Simulation summary

## B for Si in plane 3 (site 1, with 4 Si as neighbours) at a contact of amorphous Zr0.50Si0.50 on Si, sample 1
a tunnelling model on r²SCAN (VASP, relaxed) results
log10 of the contact resistivity in Ω cm²: -9.31

## As for Ge in the film (site 5, with 3 Ti, 2 Ge and 1 Si as neighbours) at a contact of amorphous Ti0.33(Si,Ge)0.67 on Si0.5Ge0.5, sample 4
a tunnelling model on HSE06+SOC results
log10 of the contact resistivity in Ω cm²: -9.03

## Ga for Ge in the film (site 11, with 5 Ti, 2 Ge and 1 Si as neighbours) at a contact of amorphous Ti0.50(Si,Ge)0.50 on Si0.5Ge0.5, sample 11
a tunnelling model on r²SCAN (VASP, relaxed) results
log10 of the contact resistivity in Ω cm²: -9.14

## a-Ti$_{0.33}$Si$_{0.67}$/Si interface model 4 with In_Si in plane 3 (site 1, 4 Si in the first shell)
a tunnelling model on r²SCAN (VASP, relaxed) results
log10 of the contact resistivity in Ω cm²: -9.34

## a-Ti$_{0.33}$Si$_{0.67}$/Si interface model 3 with P_Si in plane 3 (site 1, 4 Si in the first shell)
a tunnelling model on HSE06+SOC results
log10 of the contact resistivity in Ω cm²: -9.45

## a-Ti$_{0.50}$Si$_{0.50}$/Si interface model 1 with B_Si in plane 5 (site 2, 4 Si in the first shell)
a tunnelling model on r²SCAN (VASP, relaxed) results
log10 of the contact resistivity in Ω cm²: -9.34

## Al_Si defect coordinated to 2 Ti and 2 Si at site 2 in plane 1 of Si/a-Ti$_{0.50}$Si$_{0.50}$ junction sample 10
a tunnelling model on r²SCAN (VASP, relaxed) results
log10 of the contact resistivity in Ω cm²: -8.81

## a-Ti$_{0.50}$Si$_{0.50}$/Si contact sample 25 with interstitial Sn in the film (site 2, neighbors: 2 Ti, 7 Si)
a tunnelling model on r²SCAN (VASP, relaxed, spin orbit: False) results
log10 of the contact resistivity in Ω cm²: -9.31

## Se_Si defect coordinated to 1 Co and 4 Si at site 4 in plane 2 of Si/a-Co$_{0.50}$Si$_{0.50}$ junction sample 2
a tunnelling model on r²SCAN (VASP, relaxed) results
log10 of the contact resistivity in Ω cm²: -9.35

## a-Ni$_{0.50}$Si$_{0.50}$/Si interface model 4 with In_Si in plane 3 (site 3, 4 Si in the first shell)
a tunnelling model on r²SCAN (VASP, relaxed, spin orbit: False) results
log10 of the contact resistivity in Ω cm²: -9.38

## C for Si in the film (site 1, with 6 Ti and 2 Si as neighbours) at a contact of amorphous Ti0.50Si0.50 on Si, sample 11
a tunnelling model on HSE06+SOC results
log10 of the contact resistivity in Ω cm²: -9.07

## a-Ti$_{0.33}$Si$_{0.67}$/Si interface model 1 with As_Si in plane 3 (site 1, 4 Si in the first shell)
a tunnelling model on r²SCAN (VASP, relaxed) results
log10 of the contact resistivity in Ω cm²: -9.42

## P for Ge in plane 4 (site 3, with 1 Ge and 3 Si as neighbours) at a contact of amorphous Ti0.50(Si,Ge)0.50 on Si0.5Ge0.5, sample 6
a tunnelling model on HSE06+SOC results
log10 of the contact resistivity in Ω cm²: -9.35

## a-Ti$_{0.50}$Ge$_{0.50}$/Ge interface model 1 with P_Ge in plane 2 (site 2, 4 Ge in the first shell)
a tunnelling model on HSE06+SOC results
log10 of the contact resistivity in Ω cm²: -9.36

## In-doped a-Ti$_{0.50}$(Si,Ge)0.50 contact on Si$_{0.5}$Ge$_{0.5}$ (wide sample 3, dopant on Ge site 7 in layer 1, coordination 3 Ti + 2 Ge + 1 Si)
a tunnelling model on r²SCAN (VASP, unrelaxed) results
log10 of the contact resistivity in Ω cm²: -9.08

## sample 17 of the junction between amorphous Ti$_{0.50}$(Si,Ge)0.50 and the underlying Si$_{0.5}$Ge$_{0.5}$ with one Sb atom in an interstice of the film (site 3, coordination shell of 4 Ti, 3 Ge and 3 Si)
a tunnelling model on HSE06+SOC results
log10 of the contact resistivity in Ω cm²: -8.81